## cubic GaCuZr (F-43m, #216), Sc dopant on a Zr site (Sc_Zr), on 1 of 8 sublattice sites
r²SCAN-L results
N(E) within ~0.4 eV of E_F: 0.525 states/eV per atom

## tetragonal NiRb2Br4Cl2 (I4/mmm, #139)
r²SCAN results
unit-cell parameter a: 7.147 Å
unit-cell edge length c: 10.33 Å

## hexagonal SnAl5CaBa4 (P-6m2, #187), Pb dopant on a Sn site (Pb_Sn), on 1 of 4 sublattice sites
HSE results
substitutional energy: 0.1 eV

## monoclinic ZrHf2Co6Si6 (C2/m, #12)
r²SCAN results
unit-cell parameter a: 14.19 Å
unit cell dimension b: 5.240 Å
unit-cell edge length c: 5.454 Å

## KCO2H (Cmcm), (100) surface, 8.8 Å film
r²SCAN results
extent of the slab's atomic coordinates along the surface normal: 7.964 Å
minimum distance between any two atoms: 1.109 Å

## monoclinic In3Ag8 (C2/m, #12)
r²SCAN results
volume: 18 Å^3/atom

## L-Mg2NF, (001) face, 7.5 Å slab
HSE12s results
optical absorption of the free-standing film at λ = 589 nm: 0.000 %
optical absorption of the free-standing film at λ = 193 nm: 6.611 %

## orthorhombic Zn5Sc6Si (Cmmm, #65)
HSE results
N(E) within ~0.4 eV of E_F: 0.499 states/eV per atom